Calculated properties

Compound; Symmetry; Case; Theory; Remark; Result
amorphous Ga-Zn oxide (Ga:Zn = 1:2); -; Ga atom (bonded to 4 O at 1.82 to 1.89 Å), defect-free, quenched sample 6; r²SCAN; "such values missed their lab check; a learned potential made the glass"; "nuclear quadrupole coupling constant C_Q of ⁷¹Ga -11.2 MHz; quadrupolar asymmetry parameter η_Q 0.86"
MgZnSe2; P-4m2; P on Mg's site, an ordered alloy; HSE; -; "closest phosphorus–selenium distance, charge state +3 2.24 angstrom; P displacement from the ideal lattice site, charge state +3 0.02 angstrom; closest phosphorus–selenium distance, charge state +2 2.37 angstrom; P displacement from the ideal lattice site, charge state +2 0.02 angstrom; closest phosphorus–selenium distance, charge state 0 2.38 angstrom; P displacement from the ideal lattice site, charge state 0 1.12 angstrom"
rock salt AlN with Ca on 2.08% of the cation sites and O on 2.08% of the anion sites; -; stress-free, one quasi-random Al47CaN47O cell; GGA-PBEsol; not checked against measurements; unit-cell parameter a 4.064 angstrom
quartz (O2Si); P3221; Si-site Hg, charge -1, spin 1/2, about C2 symmetry, nucleus: Si with 4 O at 1.59 to 1.63 Å, 3.21 Å from the atom with the most spin, mean of 2 alike; HSE; the isotropic part lacks core polarization; "Fermi-contact hyperfine coupling a for silicon-29 7.00 MHz; anisotropic part b of the silicon-29 hyperfine interaction (where A∥ = a + 2b) -0.72 MHz"
the aqueous oxidation of the Si-Si bond of Si(OH)F-Si on an edge of a ten-atom cage cut from silicon and capped with H, as on a (100) face (a cluster model of silicon) by ClO⁻; -; 3 further explicit waters, etchant at 1 mol/L, an alternative to the lowest path found, one-step oxidation; PBE0-D3(BJ)/SMD//B3LYP-D4; "this method missed its lab check; only the oxidant's O transfer was searched, and its Cl transfer may be much faster"; overall free-energy barrier ΔG‡ (25 °C, largest climb from the reactants or any earlier minimum) 40.7 kJ mol⁻¹
beta-N4Si3; P63/m; H–Ti complex (H_i–Ti_Si), spin-polarized, total moment 1 μB at charge state 0 and 0 μB at charge state -1, not the lowest-energy structure but a metastable one at charge state -1; r²SCAN; this method missed its lab check; "acceptor level (0/-) above E_v 4.21 eV; acceptor level (0/-) below E_c 0.78 eV"
amorphous InGaZnO4 with 6.9 OH groups/nm²; -; "O atom (in C3H10NOSn; bonded to H and Sn, and to Ga of the surface) of the adsorbed product of the step O-SnMe(NMe2)2* + H2O → O-SnMe(NMe2)(OH)* + HNMe2 (earlier: SnMe(NMe2)3 binds at O-H and loses NMe2 as HNMe2), 0.86 nm⁻² coverage"; r2SCAN on r2SCAN+rVV10 geometries; "one small patch, and a learned potential made the glass; the surface is metastable, as it has a lower form; the product may have lower forms"; "atoms-in-molecules (AIM) charge on O in the ground state -1.28 e; q_Bader(O) with the core hole (hole charge included) -1.01 e; extra electrons in the adsorbate's Bader volumes with the core hole relative to the ground state (overestimate of charge transfer) 0.24"
CNTi2; I41/amd; N-site Mn, alloy with an ordered atomic arrangement; RPBE on r2SCAN geometries; -; local magnetic moment on Mn 0 μB
4H-SiC; P63mc; S on C's site next to a vacancy of Si, 4H polytype, charge -1, spin 1/2, on the hexagonal site of C and the quasi-cubic site of Si, about C1 symmetry, nucleus: Si with 4 C at 1.85 to 1.89 Å, 1.85 Å from the atom with the most spin; DD-PBE0 on HSE06 geometries; -; site spin magnetisation (Voronoi-cell integration) 0.017 electrons
monoclinic HfO2(010) between TiN(001) electrodes; -; "O atom (bonded to 3 Hf at 2.08 to 2.16 Å and 1 Ti at 2.23 Å; 2.9 Å from the defect's centre; 2.2 Å into the monoclinic HfO2(010) from the electrode's outer plane) at an O vacancy (2.2 Å into the monoclinic HfO2(010) from the electrode's outer plane) in a stack"; LAK ΔSCF on r2SCAN geometries; "atoms' shifts narrowly missed their lab check; one small model of the interface; the stack has a lower, rebuilt form; the oxide's binding energies are probably too high"; O 1s core-electron binding energy (CEBE) from the Fermi level, with one-line calibration to experiment 531.57 eV
SiO2 on Si0.5Ge0.5(001) strained to Si; -; "Si atom (bonded to 2 Si at 2.29 to 2.30 Å and 1 Ge at 2.38 Å; 0.0 Å from the defect's centre; 0.9 Å into the Si0.5Ge0.5 from the interface) at a Si dangling bond (backed by two Si and one Ge, a centre of the Pb family) (charge 0; spin moment 1 μB; 0.9 Å into the Si0.5Ge0.5 from the interface) in a stack"; HSE; "one small model of the interface; the alloy is an ordered stand-in"; net charge on Si from ground-state IAO population analysis -0.06 e
amorphous indium zinc oxide with an atomic In:Zn ratio of 1:1; -; "O atom (bonded to 1 In and 3 Zn; 2.90 Å from the defect) at an O vacancy (charge +2; the missing O was bonded to 1 In and 2 Zn; nearest metals Zn at 2.0 Å, In at 2.1 Å, Zn at 2.4 Å, Zn at 3.4 Å and Zn at 3.4 Å)"; r²SCAN; "such values missed their lab check; a learned potential made the glass; includes a lasting rearrangement of the glass"; "C_Q(¹⁷O) -1.87 MHz; quadrupolar asymmetry parameter η_Q 0.52"
amorphous mixed oxide of indium, gallium and zinc in the atomic proportions 1:1:4; -; "Zn atom (neighbours O at 2.07, 2.10, 2.13 and 2.27 Å; H at 1.67 Å; nearest metal In at 2.80 Å; 1.67 Å from the defect) at an O vacancy with one H 4.2 Å away (charge -1; as H on metal; the missing O was bonded to 1 In and 3 Zn; the metals nearest to the vacant site are Ga at 1.5 Å, In at 1.8 Å, Zn at 2.5 Å, Zn at 2.6 Å and Zn at 3.3 Å)"; HSE06 ΔSCF on r2SCAN geometries; "not checked against measurements; a learned potential made the glass; metals trap two of the electrons, and in HSE06 such forms are almost never as stable as charge +1; without the cell's charged background, about 0.2 eV higher per unit of positive charge"; Zn 2p core-level binding energy shift relative to the Zn average in the defect-free film 0.32 eV
reaction Ni(CH2CHCH2)2(g) + 3 [Al(CH3)2Cl]2(g) + 5/2 H2(g) → NiAl(s) + 2 Al(CH2CHCH2)(CH3)2(g) + 3 Al(CH3)Cl2(g) + 5 CH4(g); -; -; RPBE//rev-vdW-DF2; this method missed its lab check, putting depositions too far uphill; "ΔE_el for the reaction -1.93 eV; Gibbs reaction energy at 200 °C, all gases at 1 bar each -4.18 eV; Gibbs reaction energy at 300 °C, all gases at 1 bar each -4.69 eV; Gibbs reaction energy at 400 °C, all gases at 1 bar each -5.19 eV"
C; Fd-3m; substitutional Pd impurity, total magnetic moment 2 μB for q = 0 and 3 μB for q = -1; r²SCAN; "the spin is unsure; such values missed their lab check"; "FWHM at 0 K of the luminescence from electron capture by a centre of charge 0 0.19 eV; FWHM at 0 K of the luminescence from hole capture by a centre of charge -1 0.21 eV"
amorphous gallium zinc oxide with an atomic Ga:Zn ratio of 5:1; -; "O atom (bonded to 2 Ga and 2 Zn; 2.80 Å from the defect) at interstitial H (charge -1; as H on metal; nearest metals Ga at 1.6 Å, Zn at 2.2 Å, Zn at 2.8 Å, Ga at 2.9 Å and Ga at 3.0 Å)"; r²SCAN; "such values missed their lab check; a learned potential made the glass; usually not the lowest form at this charge; the sign means little, as η is near 1"; "C_Q(¹⁷O) 3.11 MHz; quadrupolar asymmetry parameter η_Q 0.96"
O impurity at the bcc W Σ9 (221)[1-10] symmetric tilt GB; -; interstitial, 1.11 solute atoms/nm²; LAK + Landauer transport; "the same calculation in r2SCAN missed its lab check on pure metals' clean boundaries; may not be converged"; "solute-induced increase in specific grain boundary resistance -0.040 fΩ m²; ASR (area-specific resistance) 2.13 fΩ m²; mean reflection coefficient for electrons 60.7 %; Landauer conductance per unit area 0.2845 ×10¹⁵ S/m²"
SiH4* → SiH3* + H* on the Si-terminated NiSi2(111) surface with 5.2 CH2CHCH2/nm² preadsorbed; -; 1.15 nm² of surface per periodic cell; harmonic transition-state theory on optB88-vdW//rev-vdW-DF2; "the same calculation in rev-vdW-DF2 missed its lab check on clean surfaces' barriers; the layer has a lower arrangement that the search missed; the surface itself rearranges; the search may have missed a lower arrangement of the layer"; log₁₀ of the reaction probability per gas-surface collision at 300 °C, without blocking by the layer -13.2
thermal ALD of MoSi2 on Si-terminated tetragonal MoSi2(112) from MoH2Cp2, then Si2H6; -; doses: 10 Pa for 2 s then 100 Pa for 10 s, with 5 s purges; a mean-field microkinetic model on r2SCAN+rVV10//rev-vdW-DF2 (worse than guessing on published processes); "this model missed its lab check; growth from the precursor alone may be false; the model has no sink for the precursor's carbon, so any that stays limits growth; saturation is unsure, as dense layers rebuild the surface; no growth of MoSi2; that may be false, as this functional puts deposition too far uphill"; "net GPC (Mo, 100 °C) 0.00 atoms/nm²; net GPC (Si, 100 °C) 0.00 atoms/nm²; net GPC (Mo, 200 °C) 0.00 atoms/nm²; net GPC (Si, 200 °C) 0.00 atoms/nm²"
van der Waals bilayer of monolayer H-MoTe2 on polar monolayer CuGaP2Se6; -; √3×√3 on 1×1 cells, rotated by 30°, the polar layer strained to fit, the polar layer's dipole towards H-MoTe2, which lies on its side with the Cu; rev-vdW-DF2 with spin-orbit coupling; "not checked against measurements; the polarity is only the starting one, as the polar layer doesn't keep both"; "valence band offset (H-MoTe2's edge minus the polar layer's) 0.011 eV; valence band edge of H-MoTe2 relative to the vacuum below the polar layer -4.944 eV; conduction band offset (H-MoTe2's edge minus the polar layer's) 0.462 eV; conduction band edge of H-MoTe2 relative to the vacuum below the polar layer -3.916 eV"
R3m InGaZnO4 with 11.1% of the Ga atoms replaced by Y (1.4×10²¹ cm⁻³); -; non-SOC calculation, crystal with distinct Ga and Zn layers, ordered array of charge-neutral dopants, undoped lattice constants from r2SCAN; LAK on r2SCAN geometries; the same calculation in HSE06 missed its lab check; computed doping-induced band gap change between the host-like band edges 0.113 eV
ordered Mg0.5Zn0.5O; Pmc21; O-site S, ordered alloy structure, 2a position with a local environment of 2 Mg and 2 Zn, site–neighbour distances averaging 1.98 Å; HSE; -; "highest stable charge state 2 e; lower end of the stable charge-state range 0.00 e"
diamond-cubic Ge; Fd-3m; As-vacancy complex (V_Ge–As_Ge), at the measured lattice, charge 0, spin 1/2, about Cs symmetry, nucleus: Ge with 4 Ge at 2.44 to 2.47 Å, 4.19 Å from the atom with the most spin, mean of 2 alike; DD-PBE0 on HSE06 geometries; "probably depends on the cell's size; sensitive to the k-mesh; rough, as it's sensitive to the k-mesh; the isotropic part lacks core polarization"; "isotropic component of the germanium-73 hyperfine tensor -5.70 MHz; ⁷³Ge dipolar hyperfine constant T (A∥ = a_iso + 2T) -2.17 MHz"
bare monoclinic HfO2(-111); -; reaction WCl5 → WCl4* + Cl* (dissociative adsorption), 1.31 nm² cell; HSE06-D3(BJ)//r2SCAN+rVV10; r2SCAN+rVV10 missed its lab check on barriers; "activation barrier relative to the adsorbed state 0.32 eV; apparent activation energy (TS relative to the separated reactants) -3.66 eV; activation energy for the back reaction 0.56 eV"
Mo3Si; Pm-3n; P interstitial migration, highest saddle point for 3D diffusion, P coordinated by 5 Mo and 2 Si, host Mo displaced from lattice sites; r²SCAN; -; "shortest P-Mo interatomic distance 2.14 angstrom; shortest P-Si interatomic distance 2.16 angstrom; d(P–V_Mo) with the vacancy at the nearest ideal Mo site 1.34 angstrom; P hop length 1.07 angstrom"
rutile SnO2; P42/mnm; Ir on Sn's site, charge +1, spin 1, about D2h symmetry, nucleus: Sn with 6 O at 2.06 to 2.08 Å, 5.87 Å from the atom with the most spin, mean of 4 alike; DD-PBE0 on HSE06 geometries; the isotropic part lacks core polarization; "isotropic ¹¹⁹Sn hyperfine coupling constant A_iso 2.75 MHz; axial component b of the tin-119 hyperfine tensor (A∥ = A_iso + 2b) -0.34 MHz"
GaP; F-43m; interstitial copper at the 30° Shockley partial with an gallium core, Burgers vector 1/6⟨112⟩, line along ⟨110⟩, glide plane (111), core structure: glide set, with its core atoms paired along the line, one defect per 15.4 Å of line; r²SCAN; "not checked against measurements; includes the potential of a charged line, which depends on the cell"; (+1/-1) transition level above the bulk valence band maximum for the defect at the dislocation core 1.38 eV
perovskite SrTiO3 with 2 Pb for Sr in 8 formula units; -; one quasi-random cell, stress-free, space group Pm, pseudocubic axes a ≤ b ≤ c; DFT-LDA; "not checked against measurements; the cell is polar, so this may be a frozen ferroelectric's response; omits the quantum motion that keeps real SrTiO3 non-polar; includes local shifts around the defects"; P_ion (formal charges) 15.7 μC/cm²
TaSi2; P6222; La migration by the vacancy mechanism, on Si's site, paired with a vacancy of Si, rich limits set by the pure elements or spontaneous vacancies, ignoring other compounds; PBEsol on r2SCAN geometries; "the same calculation in r2SCAN missed its lab check; diffusion in real samples may be far faster"; "activation energy of diffusion with equilibrium vacancies, Ta-rich 1.48 eV; activation energy of diffusion with equilibrium vacancies, Si-rich 2.35 eV"
layered hexagonal (held flat) GaN with Zn on 8.33% of the cation sites and Hf on 8.33% of the cation sites; -; clamped to the wurtzite phase's (0001) plane at +2% biaxial strain, one quasi-random Ga40Zn4Hf4N48 cell; GGA-PBEsol; not checked against measurements; total energy difference with respect to the wurtzite-phase film 340.8 meV per formula unit
clean (111) surface of Cu2O; -; "C atom (bonded to 3 H and Si; one of 2 alike) of intact adsorbed SiMe2(NMe2)2, 0.81 nm⁻² coverage"; PBEsol ΔSCF on r2SCAN+rVV10 geometries; "its lab check passed, but had no case like this; another termination may be more stable; the surface is metastable, as it has a lower form"; C 1s core ionization energy (relative to the vacuum level of the surface with no adsorbate, calibrated using one experimental peak) 289.73 eV
Ba dopant on the Al sublattice at the (11-20)-plane 180° domain wall in wurtzite AlN; -; inversion domain boundary of armchair type, q = -1, areal defect density 1/(107 Å²); r2SCAN on r2SCAN+rVV10 geometries; "not checked against measurements; a deeper place may be missing; uncorrected for its images' field, which can attract the wall"; E_b to the domain wall (positive if attractive) 0.079 eV